Computed values

compound; symmetry; method; result
TlCu6O8I; #225; r2SCAN; net spin moment 0.25 μB per atom
Cs2IBr8; P-1; r2SCAN+rVV10; "shortest Br–Br distance 2.61 Å; I–Br nearest-neighbor distance 2.69 Å; Cs–Br nearest-neighbor distance 3.56 Å"
Tl2BaPuCl8; P2/m; r2SCAN+rVV10; "electron effective mass me* at 3° from a 3.4 m0; electron effective mass at 3° from c* 21 m0"
C7H5ClO3; #14; r2SCAN with spin–orbit coupling; "SOC-induced valence-band spin splitting 0.00 meV; spin-splitting coefficient αVB 0.00 eV Å; magnitude of the conduction-band spin splitting 0.00 meV; CB spin-splitting coefficient α 0.00 eV Å"